Formula	Symmetry	expt.	Method	Remark	ΔHf [eV per atom]
karrooite (magnesium dititanate)	-	formation enthalpy -2508.1 kJ/mol (298 K)	PBE	-	-3.0
InYAl2N4	Pmm2	-	LDA	doubtful: it includes the strain energy of another functional's geometry	-1.1
Zr2FeNi3	#166	-	PET-OMat-S (machine-learned potential)	-	-0.4
MgCuSbBr	P4/mmm	-	PBE	-	-0.2